DFT results

tetragonal GaAlAs2 in P-4m2, [100], [001] shear strain component = +5.4% / GFN1-xTB (tight binding) / strain energy: 7.753 meV/atom / shear stress: 2.022 GPa
tetragonal Ag3TlGa2Se6 in I-4 / DFT-PBEsol / G_VRH: 16.28 GPa / modulus of elasticity (Hill average): 44.53 GPa / C11: 70.86 GPa / C12: 50.24 GPa / C13: 49.10 GPa / C33: 66.75 GPa
trigonal InScAl2N4 in P3m1 / evGW0@r2SCAN / theoretical band gap Eg: 2.8 eV
tetragonal Cd2InVAs4 in I-4, (001)-plane biaxial strain: -0.75% / PET-OMat-S (machine-learned potential) / strain energy: 0.557 meV/atom / mean in-plane stress σ∥ (positive = tensile): -0.391 GPa